vdW-DF2 gives SiH3 adsorbed on Ru(0001), with a quarter layer of O in hcp hollows (2×2) (coverage 0.99 per nm², reacted: split into SiH2 (on O and Ru) and H (on Ru), 1 Si-H bond opened) (remark: not checked against measurements; other products may be lower) a reactive adsorption energy relative to the gas-phase molecule (negative = exothermic) of -2.83 eV.
transition-state theory on r²SCAN+rVV10 gives Mo(CO)6 adsorbed on a full inhibitor layer of acetylacetone (enol) (bound by Hacac + NH2* → C5H7O2* + NH3; 3.4 per nm²), less one molecule per cell, on amorphous Si3N4 with 4.3 NH2 and 4.3 NH per nm² (1.16 nm² cell, gas at 10 Pa) (remark: not checked against measurements; one patch of a glass that a learned potential made; the slab has a lower form; with estimated vibrations) a common logarithm of the fraction of sites occupied by the intact molecule at equilibrium at 250 °C, disregarding reactions of -7.1.
PBEsol predicts that an Al monomer on Cu(100) (unreacted adsorbed state) (remark: the same calculation in r2SCAN+rVV10 missed its lab check) has a single-atom adsorption strength relative to the gas-phase atom (higher = more strongly bound) of 3.85 eV.
PBE0-D3(BJ)//ωB97X-D3(BJ) gives the gas-phase ion-pair formation e⁻ + SiCl3(NEtMe) → SiCl2(NEtMe)⁺ + Cl⁻ + e⁻ (remark: not checked against measurements) a thermochemical onset at 0 K of 7.75 eV.
transition-state theory with Eckart tunneling on PBE0-D3(BJ)//ωB97X-D3(BJ) gives the gas-phase oxidative addition Ir(acac)(cod) + H2O → IrH(acac)(cod)(OH) (acac: acetylacetonate, cod: 1,5-cyclooctadiene) (remark: the same calculation in ωB97M-V missed its lab check on rates; may be far slower at low pressure) a log10(k_∞/cm³ molecule⁻¹ s⁻¹) at 100 °C of -32.6, a log10(k_∞/cm³ molecule⁻¹ s⁻¹) at 200 °C of -28.6, a log10(k_∞/cm³ molecule⁻¹ s⁻¹) at 300 °C of -25.9 and a log10(k_∞/cm³ molecule⁻¹ s⁻¹) at 400 °C of -24.0.
ωB97M-V/C-PCM//B3LYP-D4 predicts that the aqueous reaction Ti(OH)₃-NH₂ + F⁻ (Ti–N cleavage, cluster model of an oxidized Ti nitride surface) (3 added explicit waters, c(etchant) = 1 mol/L, via initial addition of the new group to the metal) (remark: this method missed its lab check; the metal has fewer neighbors than in many solids, so may react far more easily than its film; the metal may hold too few waters; ωB97M-V's barriers on metals are below measured ones) has a largest free energy barrier at 25 °C measured from the reactants or any preceding minimum of 13.3 kJ mol⁻¹ and a lg(k/s⁻¹) per bond from Eyring theory at 25 °C and c(etchant) = 1 mol/L of 10.5.
HSE06 on r²SCAN geometries gives an In atom (neighbours O at 2.09, 2.11, 2.15, 2.17 and 2.34 Å; nearest metal Ga at 3.04 Å; 4.83 Å from the defect) at an O vacancy holding two H (charge +1; as H2; the missing O was bonded to 1 In, 1 Ga and 1 Zn; nearest metals Ga at 2.0 Å, Zn at 2.0 Å, In at 2.9 Å, Ga at 3.1 Å and Ga at 3.2 Å) in amorphous In-Ga-Zn-O (In:Ga:Zn = 1:2:1) (remark: a learned potential made the glass; this form is never the stable one in HSE06) a s-orbital spin population in the atom's PAW sphere of 0.004 electrons, an on-site p spin magnetisation within the PAW radius of 0.000 electrons and a d-projected spin population within the atomic PAW sphere of 0.000 electrons.
ωB97M-V/SMD//B3LYP-D4 with 12 explicit outer waters and a learned potential's vibrations gives the aqueous conversion of [ZrCl4(H2O)2] (octahedral, singlet) to [ZrCl4(H2O)3] (pentagonal bipyramidal, singlet) (water in the balanced reaction taken as liquid) (remark: not checked against measurements; unsure by about 10 kJ/mol) a standard Gibbs energy change (ΔG°, 25 °C) of 5.0 kJ mol⁻¹.
rev-vdW-DF2 gives cyclo[CCH2CH2CH(O)CHCH2CH2CH] adsorbed on Rh(111) (remark: this method missed its lab check) a formation energy relative to H₂O(g), CH₄(g) and H₂(g) of 7.00 eV.
r²SCAN on HSE06 geometries predicts that a defect pair of a tin dopant on a gallium site and a vacant zinc site (SnGa–VZn) in GaInO₄Zn [P2/m] (Ga and Zn ordered in rows, charge 0, spin 1/2, about C1 symmetry, nucleus: Zn with 4 O at 1.96 to 2.01 Å, 4.4 Å from the atom with the most spin) (remark: this charge is never the stable one) has a ⁶⁷Zn quadrupolar coupling constant C_Q of 6.23 MHz and a spin density integrated over the atom's Voronoi cell of 0.006 electrons.
LC-ωPBE-D3(BJ)/SMD//B3LYP-D4 gives the acid-hydrolytic rupture of the Si–N linkage of Si(OH)₃-NH₂ (a molecular model of silicon nitride) by H₃O⁺ in aqueous media (no further explicit waters, etchant at 1 mol/L, associative path) (remark: this method missed its lab check; with so few waters the separated reactants lie too high, so the etchant seems too reactive; ωB97M-V's Si-N barriers are far below those from measured etch rates) a largest free energy barrier at 25 °C measured from the reactants or any preceding minimum of 76.9 kJ mol⁻¹ and a lg(k/s⁻¹) per bond from Eyring theory at 25 °C and c(etchant) = 1 mol/L of -0.7.
CCSD(T)//ωB97X-D3(BJ) gives the gas-phase dissociative ionization e⁻ + CHClBr → CHCl⁺ + Br + 2 e⁻ (remark: not checked against measurements) a thermochemical onset at 0 K of 12.04 eV.
r2SCAN gives a defect pair of a phosphorus dopant on a germanium site and a vacant silicon site (PGe–VSi) in zinc-blende Si₀.₅Ge₀.₅ (ordered alloy, ground-state structure in each charge state) (remark: not checked against measurements) a lowest eigenvalue of the elastic dipole tensor in charge state +1, with the Fermi level at the VBM (positive for lattice expansion) of -13.4 eV, an intermediate principal double-force moment of the defect (elastic dipole, positive = expansive), charge +1, Fermi level at the top of the valence band of -13.4 eV and a maximum eigenvalue of the elastic dipole tensor P_ij for q = +1 and E_F = E_VBM (positive = expansive) of 5.2 eV.
PBEsol gives the band of the bend of OH bonded to Ga (mixed with the wag of OH2 bonded to Ga; the higher in wavenumber of 2 such; 7 modes per cell) on (3 OH + H₂O)/GaN(0001) with one adsorbate atop every surface Ga (A_cell = 1.0 nm²) (remark: not checked against measurements; the slab has an unscreened polarization field; rough, from few k-points) a sum of the two in-plane components of the infrared intensity per cell of 820 km/mol.
ωB97M-V//ωB97X-D3(BJ) gives the gas-phase dissociation RuOBr2⁻ → RuBr2⁻ + O (remark: not checked against measurements; unsure, as CCSD(T) disagrees) a ΔE_diss(0 K) of 4.37 eV.
r2SCAN gives a molecule of O₂ occupying an interstice in an amorphous oxide of In and Ga in the atomic ratio 2:1 (sites beside voids, averaged) (remark: a learned potential made the glass; not checked against measurements, and a related check on crystals missed) a correlation energy U including structural relaxation of 0.22 eV.
ωB97M(2) with measured sublimation enthalpies and rev-vdW-DF2's formation energy of the solid predicts that the reaction 4/3 Al(N(CH3)2)3(g) + 1/2 [RhCl(CO)2]2(g) → RhAl(s) + 1/3 AlCl3(g) + 4 CH3NCH2(g) + 2 CO(g) + 2 H2(g) (remark: the same calculation in ωB97M-V missed its lab check) has a ΔH(298 K) of reaction of 3.54 eV.
DD-PBE0 gives Cl occupying the oxygen site in amorphous 3:1:1 In-Ga-Zn oxide (mean over sites, Fermi level at the conduction band minimum, against ½Cl₂ and ½O₂) (remark: a learned potential made the glass; not checked against measurements; some sites trap no further electrons) a formation energy in charge state +1 of 1.76 eV.
r²SCAN+rVV10 gives polar orthorhombic (Pca21) HfO₂ with Nd on 18.8% of the cation sites and compensating vacancies on 4.69% of the O sites (relaxed lattice parameters and positions (zero stress), one Hf₂₆Nd₆O₆₁ SQS, no configurational averaging) (remark: the polar phase is strongly distorted) a cell volume divided by the number of cation sites of 34.81 Å³ and an average anion off-centring along the polar direction, relative to the fluorite sites of 0.198 Å.
a mean-field microkinetic model on r²SCAN+rVV10//rev-vdW-DF2 (worse than guessing on published processes) predicts that thermal ALD of Mo on Mo(111) from MoOCl4, then H2O (doses: 10 Pa for 2 s then 100 Pa for 10 s, with 5 s purges) (remark: this model missed its lab check; saturation is unsure, as dense layers rebuild the surface; no growth of Mo, with solid MoO2 favoured; that may be false, as this functional puts deposition too far uphill) has a net Mo growth per cycle at 200 °C of 0.00 atoms/nm², a net Mo growth per cycle at 300 °C of 0.00 atoms/nm² and a net Mo growth per cycle at 400 °C of 0.00 atoms/nm².
harmonic transition-state theory on rev-vdW-DF2 gives Ir(hfac)(CO)₂* → Ir(CO)₂* + hfac* on the Ir(111) surface (hfac: hexafluoroacetylacetonate) (remark: this method missed its lab check on barriers; DFT didn't follow the whole path) a lg(k_fwd/s⁻¹) at 200 °C of 4.2, a lg(k_fwd/s⁻¹) at 300 °C of 5.8, a lg(k_fwd/s⁻¹) at 400 °C of 6.9, a log10 of the reverse rate constant in s⁻¹ at 300 °C, per site at unit coverages of 6.0 and a log10 of the reactive sticking coefficient at 300 °C of 0.0.
rev-vdW-DF2 gives AlH(N(CH₃)₃) adsorbed on the Pt (111) facet (remark: a pose with a barely broken bond is lower; some starts fell apart, so it may be short-lived) an adsorbate net charge from Bader charge analysis of 1.50 e, a ΔΦ (after minus before adsorption) at one adsorbate per 1.29 nm² of -1.54 eV and a highest harmonic wavenumber of the adsorbate of 3047 1/cm.
r²SCAN+rVV10 predicts that a free-standing (101) film of 12 cation layers cut from monoclinic (P21/c) ZrO2 (bare) (remark: the same calculation in HSE06 missed its lab check; the k-mesh can miss a band edge) has a mean bulk-based ionization potential (IP) of the top and bottom surfaces of 6.17 eV.
ωB97M-V//ωB97X-D3(BJ) predicts that gaseous TiCl3Br (name: bromotrichlorotitanium) has a Br 4p character of the vertically ionized orbital of 76 %, a Cl 3p character of the vertically ionized orbital of 21 % and a root-mean-square orbital radius r_rms of the electron removed by vertical ionization of 1.9 Å.
PBEsol with a finer k-mesh on r²SCAN+rVV10 geometries predicts that a ferroelectric o-phase (Pca21) Hf₀.₅Zr₀.₅O₂ (001) layer between two grounded Mo (110) contacts (abrupt-interface single-domain slab with 8 cation planes, ordered cation arrangement, film lattice imposed in plane on bcc Mo, zero of polarization at cubic fluorite, 1/6 O inserted at the top interface per topmost cation, P toward the bottom electrode) (remark: not checked against measurements; includes any change in the interface's reconstruction) has an energy of the oxidized interface relative to the stoichiometric one (uncorrected, referenced to O₂ at 0 K) of -4.03 eV per O added.
HSE06-D3(BJ)//r²SCAN+rVV10 predicts that the reaction CH2* → CH* + H* (decomposition of an adsorbed fragment; the group's H moves to a surface Si atom that is two bonds from its site) bridging the two atoms of one dimer (Si and Si) on otherwise clean Si(001)-(2×1) surface (lateral cell area of 2.36 nm²) (remark: r2SCAN+rVV10 missed its lab check on barriers) has a ΔE‡ of 2.52 eV and an activation energy for the back reaction of 1.82 eV.
RPBE gives Va_Al-mediated Ta_Al diffusion in Al [Fm-3m] (path: the lowest for long-range travel) (remark: the same calculation in PBEsol missed its lab check) a migration volume (positive if pressure raises the barrier) of 1.3 Å³, a lowest slope of migration energy vs. tensile biaxial strain in the (111) plane among hop orientations of -24 meV/%, a highest slope of migration energy vs. tensile biaxial strain in the (111) plane among hop orientations of 11 meV/%, a smallest signed change in migration barrier per unit tensile strain over all orientations, uniaxial stress along [100] of -86 meV/% and a max. dE_m/dε over orientations (uniaxial stress ∥ [100], tensile ε > 0) of 40 meV/%.
ωB97M-V//ωB97X-D3(BJ) gives the product adduct in the gas-phase ligand-exchange reaction of SiF₄ with AlH(CH₃)₂ to give SiHF₃ and Al(CH₃)₂F (calculated as a singlet) (remark: not checked against measurements) an enthalpy at 298 K with respect to the infinitely separated reactants of -92.8 kJ mol⁻¹.
PBE0-D3(BJ)//ωB97X-D3(BJ) predicts that the gas-phase ion-pair formation e⁻ + Ni(OMe)2 → Ni(OMe)⁻ + OCH3⁺ (rearranged) + e⁻ (remark: not checked against measurements; a ground state's spin is unsure) has a thermochemical onset at 0 K of 9.83 eV.
r²SCAN+SOC + Boltzmann transport with a constant mean free path gives Co4SnSb12 [Im-3] (r2SCAN structure) (remark: not checked against measurements) an orbital magnetoresistance with the field perpendicular to the current (three-axis average, field × mean free path = 100 T nm) of 2.4 %, an orbital magnetoresistance with the field perpendicular to the current (three-axis average, field × mean free path = 1000 T nm) of 66 %, a longitudinal orbital MR ratio [ρ(B) − ρ(0)]/ρ(0) at Bℓ = 100 T nm, three-axis mean of 0.68 % and a longitudinal orbital MR ratio [ρ(B) − ρ(0)]/ρ(0) at Bℓ = 1000 T nm, three-axis mean of 10 %.
r²SCAN+rVV10 gives one HCl molecule in B- and P-doped silica glass with B:P:Si = 3:2:14 (simulated as Si₂₈B₆P₄O₇₅) (in the ring of 5 Si, 1 B, 1 P and 7 O atoms forming one cell's bottleneck, centered 2.17 Å from the closest atom of the undeformed glass, with a closest contact of 1.82 Å between H and O) (remark: the glass is a bond-switching model; for the intact gas, which may also react with the glass) a jump distance of 4.4 Å, a largest net atomic displacement in the glass network on barrier crossing of 0.6 Å, a hopping barrier for that one jump from its shallower minimum, using coarser settings of 0.55 eV and a ΔE‡ for that one hop from the deeper to the shallower site (coarser settings) of 1.21 eV.
LDA predicts that polar orthorhombic (Pca21) HfO₂ with B on 12.5% of the cation sites and compensating vacancies on 3.12% of the O sites (zero stress, single Hf₂₈B₄O₆₂ SQS, homogeneous polarization switching via the tetragonal phase) (remark: not checked against measurements; the tetragonal structure is no minimum here, so the path may pass by others) has a polarization switching barrier of 107.8 meV per formula unit, an energy offset of the reversed-polarization state from the starting state, without dopant migration of 17.6 meV per formula unit and a spontaneous polarization P_s (half the switched charge along c) of 44.6 μC/cm².